First-principles data

With optB88-vdW//rev-vdW-DF2, we obtain for the reaction Al(CH2CHCH2)(CH3)* → Al(CH3)* + CH2CHCH2* on Al/Ir-terminated IrAl(110) (remark: the same calculation in rev-vdW-DF2 missed its lab check) an activation barrier from the adsorbed reactant of 0.26 eV.